{"formula": "entrance-channel complex of the protolysis HfI4(g) + CH3CH(CH3)OH(g) → Hf(CH3CH(CH3)O)I3(g) + HI(g)", "case": "singlet state", "xc": "ωB97X-D3(BJ)", "entropy at 298 K and 1 bar relative to the separated reactants [J/(mol K)]": -165.5, "total Hirshfeld charge on the first reactant's atoms [e]": -0.22}
{"formula": "product complex of the gas-phase ligand exchange Ir(acac)(cod) + BCl3 → Ir(cod)Cl + BCl2OC(CH3)(CHC(CH3)(O))", "case": "singlet; acac: acetylacetonate, cod: 1,5-cyclooctadiene", "xc": "ωB97X-D3(BJ)", "entropy at 298 K and 1 bar relative to the separated reactants [J/(mol K)]": -180.2, "Ir-Cl distance (additional bond between the two reactants) [Å]": 2.47, "Ir-Cl Mayer bond order (additional bond between the two reactants)": 0.38, "total Hirshfeld charge on the first reactant's atoms [e]": 0.34}
{"formula": "reactant complex of the gas-phase protolysis WH(CH3O)Cp2 + CH3OH → W(CH3O)2Cp2 + H2", "case": "singlet state", "xc": "ωB97X-D3(BJ)", "entropy at 298 K and 1 bar relative to the separated reactants [J/(mol K)]": -146.7, "total Hirshfeld charge on the first reactant's atoms [e]": 0.11}
{"formula": "the reactant complex of the gas-phase oxidative addition Rh(hfac)(CO) + H2O → RhH(hfac)(OH)(CO)", "case": "singlet; hfac: hexafluoroacetylacetonate", "xc": "ωB97X-D3(BJ)", "entropy at 298 K and 1 bar relative to the separated reactants [J/(mol K)]": -142.0, "total Hirshfeld charge on the first reactant's atoms [e]": -0.21}
{"formula": "the reactant complex of the gas-phase protolysis Pt(CH3)2(cod) + HBr → Pt(CH3)(cod)Br + CH4", "case": "singlet; cod: 1,5-cyclooctadiene", "xc": "ωB97X-D3(BJ)", "entropy at 298 K and 1 bar relative to the separated reactants [J/(mol K)]": -130.9, "Pt-H distance (additional bond between the two reactants) [Å]": 2.16, "Pt-H Mayer bond order (additional bond between the two reactants)": 0.12, "total Hirshfeld charge on the first reactant's atoms [e]": 0.08}
{"formula": "intermediate of the gas-phase ligand exchange Cu(dmap)2 + AlH(CH3)2 → CuH(dmap) + Al(dmap)(CH3)2", "case": "doublet, with both the old and the new bonds; dmap: 1-dimethylamino-2-propoxide", "xc": "ωB97X-D3(BJ)", "entropy at 298 K and 1 bar relative to the separated reactants [J/(mol K)]": -187.3, "Cu-Al distance (additional bond between the two reactants) [Å]": 2.64, "Cu-Al Mayer bond order (additional bond between the two reactants)": 0.26, "total Hirshfeld charge on the first reactant's atoms [e]": 0.23, "net spin population on the first reactant's atoms": 0.93}
{"formula": "reactant complex of the gas-phase abstraction Si(CH3)3(N(CH3)2) + O → Si(CH2)(CH3)2(N(CH3)2) + OH", "case": "triplet multiplicity", "xc": "ωB97X-D3(BJ)", "entropy at 298 K and 1 bar relative to the separated reactants [J/(mol K)]": -115.6, "N-O distance (additional bond between the two reactants) [Å]": 2.21, "N-O Mayer bond order (additional bond between the two reactants)": 0.29, "total Hirshfeld charge on the first reactant's atoms [e]": 0.15, "net spin population on the first reactant's atoms": 0.32}
{"formula": "the reactant complex of the gas-phase oxidative addition RhCl3 + PH3 → RhH(PH2)Cl3", "case": "singlet", "xc": "ωB97X-D3(BJ)", "remark": "a ground state's spin is unsure", "entropy at 298 K and 1 bar relative to the separated reactants [J/(mol K)]": -151.4}
{"formula": "product complex of the gas-phase silylation W((CH3)3CN)2(N(CH3)2)2 + SiH4 → W((CH3)3CN)2(N(CH3)2)(SiH3) + HN(CH3)2", "case": "singlet state", "xc": "ωB97X-D3(BJ)", "entropy at 298 K and 1 bar relative to the separated reactants [J/(mol K)]": -169.6, "total Hirshfeld charge on the first reactant's atoms [e]": 0.06}
{"formula": "the reactant complex of the gas-phase protolysis CuI + H2O2 → Cu(OOH) + HI", "case": "singlet", "xc": "ωB97X-D3(BJ)", "entropy at 298 K and 1 bar relative to the separated reactants [J/(mol K)]": -129.0, "total Hirshfeld charge on the first reactant's atoms [e]": -0.19}
{"formula": "reactant complex of the gas-phase ligand exchange PtH(MeCp)(CH3)2 + AlH3 → PtH2(MeCp)(CH3) + AlH2(CH3)", "case": "singlet state", "xc": "ωB97X-D3(BJ)", "entropy at 298 K and 1 bar relative to the separated reactants [J/(mol K)]": -163.3, "Pt-Al distance (additional bond between the two reactants) [Å]": 2.77, "Pt-Al Mayer bond order (additional bond between the two reactants)": 0.32, "H-Al distance (additional bond between the two reactants) [Å]": 2.03, "H-Al Mayer bond order (additional bond between the two reactants)": 0.19, "total Hirshfeld charge on the first reactant's atoms [e]": 0.35}
{"formula": "pre-reactive complex for the protonolysis reaction Mo(NH2)Cl4 + NH3 → Mo(NH2)2Cl3 + HCl in the gas phase", "case": "total electron spin 1/2", "xc": "ωB97X-D3(BJ)", "entropy at 298 K and 1 bar relative to the separated reactants [J/(mol K)]": -144.6, "total Hirshfeld charge on the first reactant's atoms [e]": -0.21, "net spin population on the first reactant's atoms": 0.98}
{"formula": "the reactant complex of the gas-phase ligand exchange ReCl5 + Zn(C2H5)2 → Re(C2H5)Cl4 + Zn(C2H5)Cl", "case": "triplet", "xc": "ωB97X-D3(BJ)", "entropy at 298 K and 1 bar relative to the separated reactants [J/(mol K)]": -168.9, "total Hirshfeld charge on the first reactant's atoms [e]": 0.17, "net spin population on the first reactant's atoms": 1.98}
{"formula": "product complex of the gas-phase protolysis Ru(CH3)Cp(CO)2 + HI → Ru(CH3)I(CO)2 + CpH", "case": "singlet state", "xc": "ωB97X-D3(BJ)", "entropy at 298 K and 1 bar relative to the separated reactants [J/(mol K)]": -152.5, "total Hirshfeld charge on the first reactant's atoms [e]": 0.24}
{"formula": "the reactant complex of the gas-phase protolysis In(CH3O)2Cl + CH3OH → In(CH3O)3 + HCl", "case": "singlet", "xc": "ωB97X-D3(BJ)", "entropy at 298 K and 1 bar relative to the separated reactants [J/(mol K)]": -154.8, "total Hirshfeld charge on the first reactant's atoms [e]": -0.20}
{"formula": "prereaction complex for the ligand exchange HfH3(CH3O)(g) + AlH3(g) → HfH4(g) + AlH2(CH3O)(g)", "case": "singlet state", "xc": "ωB97X-D3(BJ)", "entropy at 298 K and 1 bar relative to the separated reactants [J/(mol K)]": -138.8, "Hf-Al distance (additional bond between the two reactants) [Å]": 2.67, "Hf-Al Mayer bond order (additional bond between the two reactants)": 0.48, "Hf-H distance (additional bond between the two reactants) [Å]": 2.24, "Hf-H Mayer bond order (additional bond between the two reactants)": 0.24, "H-Al distance (additional bond between the two reactants) [Å]": 1.67}